{"compound": "monoclinic O8PbSn3", "space_group": "Pm", "system": "-1% biaxial strain parallel to (001)", "method": "LDA", "median optical transition energy [eV]": 6.583}
{"compound": "L12 Fe3Ga", "system": "-0.75% [111] uniaxial strain", "method": "LDA (VWN)", "calculated bandgap energy [eV]": 0.00}
{"compound": "GeBi6Te10", "space_group": "R-3m", "system": "-2.4% biaxial strain in the (0001) plane", "method": "HSE06+D3(BJ)", "calculated bandgap energy [eV]": 1.11}
{"compound": "trigonal HfS2Se2V", "space_group": "P-3m1", "method": "rVV10", "calculated bandgap energy [eV]": 0.00}
{"compound": "CaIn2O4", "space_group": "R-3m", "method": "r²SCAN+rVV10", "V/N [Å³/atom]": 14.8}
{"compound": "cubic BaLaO6RuSr", "space_group": "F-43m", "method": "PBEsol", "remark": "not the ground state", "formation enthalpy [eV per atom]": -2.44}
{"compound": "monoclinic ordered LaZnAl0.75In0.25", "space_group": "Pm", "system": "-0.75% [100] uniaxial strain", "method": "PBEsol", "calculated bandgap energy [eV]": 0.00}
{"compound": "trigonal F6GeLiRb", "space_group": "P312", "method": "LDA", "elastic constant C33 [GPa]": 66.45, "elastic constant C44 [GPa]": 21.99, "polycrystalline Poisson's ratio ν (Hill average)": 0.337, "polycrystalline P-wave velocity [km/s]": 4.220, "isotropic aggregate VS [km/s]": 2.091, "Debye temperature ΘD from the average sound velocity [K]": 289.1}
{"compound": "tetragonal Ag3PtSc4", "space_group": "P4/mmm", "method": "PET-OMAD-S (machine-learned potential)", "Voigt–Reuss–Hill shear modulus [GPa]": 36.07, "aggregate Young's modulus Y (VRH) [GPa]": 96.10, "elastic constant C11 [GPa]": 125.0, "elastic constant C12 [GPa]": 83.68, "elastic constant C13 [GPa]": 80.97, "elastic constant C33 [GPa]": 117.5}
{"compound": "trigonal Hf2S4Se6Sn3", "space_group": "P3m1", "system": "+0.75% biaxial strain parallel to (0001)", "method": "HSE06+D3(BJ)", "calculated smallest valence-to-conduction band gap at the same k-point [eV]": 1.801}
{"compound": "MoSi4C5", "space_group": "R3m", "method": "MACE-MPA-0 (machine-learned potential)", "K0 [GPa]": 198}
{"compound": "cubic potassium hexaboride", "space_group": "Pm-3m", "method": "PET-OMAD-S (machine-learned potential)", "formation enthalpy [eV per atom]": -0.01}